{"formula": "ThCr2Si2-type BaPd2As2", "case": "at p = 1.5 GPa", "xc": "PBEsol+DMFT", "largest lasting moment of a d shell in the paramagnet [μB]": 0.022, "largest instantaneous moment of a d shell [μB]": 0.707, "mass enhancement of the quasiparticles": 1.022}
{"formula": "cubic CaTiIrAl", "sg": "F-43m, no. 216", "xc": "PBEsol+DMFT", "largest lasting moment of a d shell in the paramagnet [μB]": 0.074, "largest instantaneous moment of a d shell [μB]": 1.660}
{"formula": "Mn7Pb", "sg": "Fm-3m", "xc": "PBEsol+DMFT", "largest lasting moment of a d shell in the paramagnet [μB]": 3.823, "largest instantaneous moment of a d shell [μB]": 3.914}
{"formula": "rhombohedral VPt2Al4", "sg": "R-3m, no. 166", "case": "+2% strain applied along the [1-100] axis", "xc": "PBEsol+DMFT", "remark": "not the ground state", "largest lasting moment of a d shell in the paramagnet [μB]": 2.494, "largest instantaneous moment of a d shell [μB]": 2.909}
{"formula": "tetragonal Ca2IrNi3P4", "sg": "P-4m2, no. 115", "case": "at p = 4 GPa", "xc": "PBEsol+DMFT", "largest lasting moment of a d shell in the paramagnet [μB]": 0.146, "largest instantaneous moment of a d shell [μB]": 0.996, "mass enhancement of the quasiparticles": 1.161}
{"formula": "tetragonal Rh3Cu5", "sg": "I-4m2, no. 119", "xc": "PBEsol+DMFT", "largest lasting moment of a d shell in the paramagnet [μB]": 0.195, "largest instantaneous moment of a d shell [μB]": 1.231, "mass enhancement of the quasiparticles": 1.192}
{"formula": "monoclinic Co4Pt3Mn2", "sg": "C2/m, no. 12", "xc": "PBEsol+DMFT", "largest lasting moment of a d shell in the paramagnet [μB]": 3.366, "largest instantaneous moment of a d shell [μB]": 3.582}
{"formula": "WTiMo2O8", "sg": "Cm", "xc": "PBEsol+DMFT", "largest lasting moment of a d shell in the paramagnet [μB]": 0.635, "largest instantaneous moment of a d shell [μB]": 1.676, "mass enhancement of the quasiparticles": 1.720}
{"formula": "B11 TiAu", "sg": "P4/nmm, no. 129", "case": "+0.8% strain applied along the [001] axis", "xc": "PBEsol+DMFT", "largest lasting moment of a d shell in the paramagnet [μB]": 0.086, "largest instantaneous moment of a d shell [μB]": 1.658, "mass enhancement of the quasiparticles": 1.149}
{"formula": "SnCu2SeS2", "sg": "C2/m", "xc": "PBEsol+DMFT", "largest lasting moment of a d shell in the paramagnet [μB]": 0.038, "largest instantaneous moment of a d shell [μB]": 0.523, "mass enhancement of the quasiparticles": 1.011}
{"formula": "rhombohedral Ca4RuO6", "sg": "R-3c, no. 167", "case": "-1.6% strain applied along the [0001] axis", "xc": "PBEsol+DMFT", "largest lasting moment of a d shell in the paramagnet [μB]": 1.676, "largest instantaneous moment of a d shell [μB]": 2.042}
{"formula": "hexagonal MnFe6Ge", "sg": "P-6m2, no. 187", "xc": "PBEsol+DMFT", "largest lasting moment of a d shell in the paramagnet [μB]": 3.249, "largest instantaneous moment of a d shell [μB]": 3.504}
{"formula": "orthorhombic CoPt3Ni4", "sg": "Imm2, no. 44", "case": "+1% biaxial strain parallel to (100)", "xc": "PBEsol+DMFT", "largest lasting moment of a d shell in the paramagnet [μB]": 1.455, "largest instantaneous moment of a d shell [μB]": 1.843, "mass enhancement of the quasiparticles": 2.386}
{"formula": "V4CrMn", "sg": "P4/mmm", "xc": "PBEsol+DMFT", "largest lasting moment of a d shell in the paramagnet [μB]": 0.197, "largest instantaneous moment of a d shell [μB]": 1.931, "mass enhancement of the quasiparticles": 1.256}
{"formula": "Rh2O3(II)-type Fe2O3", "sg": "Pbcn", "case": "-1.5% biaxial strain in the (100) plane", "xc": "PBEsol+DMFT", "largest lasting moment of a d shell in the paramagnet [μB]": 4.712, "largest instantaneous moment of a d shell [μB]": 4.738}
{"formula": "MnVSe3", "sg": "P21/m", "case": "+2.25% biaxial strain in the (001) plane, other dimensions held", "xc": "PBEsol+DMFT", "largest lasting moment of a d shell in the paramagnet [μB]": 3.851, "largest instantaneous moment of a d shell [μB]": 3.979}